First-principles data

compound & symmetry & case & theory & result \\
\hline
monoclinic ordered In$_{0.5}$Ga$_{0.5}$N & #8 & +1.5% [100] uniaxial strain & GFN1-xTB (tight binding) & volume 15.0 Å³ per atom \\
cubic AgCoFeCr & #216 & - & PET-OMat-S (machine-learned potential) & ΔH$_f$ 0.51 eV per atom \\